First-principles data

MnFe3Co3Pt (Pmm2, orthorhombic), +2.4% biaxial strain in the (010) plane, other dimensions held | BEEF-vdW | net moment 2.14 μB per atom
MnAg8Cu2 (C2/m, monoclinic) | HSE06 | net moment 0.41 μB per atom
FeNb2O6 (P42/mnm) | HSE06 | net moment 0.44 μB per atom
Hf3Zr2CrN6 (P2/m, monoclinic), +2% uniaxial strain along [100], other dimensions held | PBEsol | net moment 0.16 μB per atom
MnTe2 (Cmce), +1.6% biaxial strain in the (001) plane, other dimensions held | rev-vdW-DF2 | net moment 0.95 μB per atom
FePtCuNi2 (Pm, monoclinic), Pm order with 43% unlike pairs | PBEsol | net moment 0.79 μB per atom
Fe5PtCoNi3 (P4mm), +1.6% biaxial strain in the (001) plane | r2SCAN | net moment 1.94 μB per atom
CrPd6Au2 (C2/m, monoclinic) | PBEsol (remark: not the ground state) | net moment 0.36 μB per atom
NiAgIr6 (P4/mmm) | PBEsol | net moment 0.28 μB per atom
MnFe2Al4 (R-3m, rhombohedral) | PBEsol+SOC (remark: doubtful) | net moment 0.00 μB per atom
Fe2Ir3 (C2/m), spins parallel | LDA | net moment 0.74 μB per atom
Ba2CuFeO3S (P4/nmm, tetragonal) | HSE06 | net moment 0.62 μB per atom
Pd3Ni7 (C2/m, monoclinic) | HSE03 | net moment 0.71 μB per atom
Cr2Fe (Fmmm, orthorhombic) | LDA (VWN) | net moment 0.57 μB per atom
Ti2NbVO8 (Pmmm, orthorhombic) | LDA | net moment 0.13 μB per atom
Ti2Cu3 (I4/mmm, tetragonal) | vdW-DF-cx (remark: doubtful: the smearing may have much effect on the result) | net moment 0.00 μB per atom
W2CoPt2Ni (P4mm, tetragonal), on the lattice of Fe2CoPt2Ni | HSE06 | net moment 0.42 μB per atom
UPd2Sn3 (P6/mmm, hexagonal) | HSE06 (remark: not the ground state) | net moment 0.49 μB per atom
WCo3 (P-6m2, hexagonal) | PBEsol | net moment 0.92 μB per atom
K4NiO4 (C2/m, monoclinic), spins ferromagnetic | PBEsol | net moment 0.22 μB per atom
SrGd2NiO5 (Immm) | PBEsol | net moment 1.68 μB per atom
Fe3CoMnNi (P4mm, tetragonal) | PBEsol | net moment 1.81 μB per atom
MnCo3Pd (Imm2, orthorhombic) | LDA (remark: doubtful) | net moment 0.49 μB per atom
UCoGa5 (P4/mmm, tetragonal) | HSEsol | net moment 0.00 μB per atom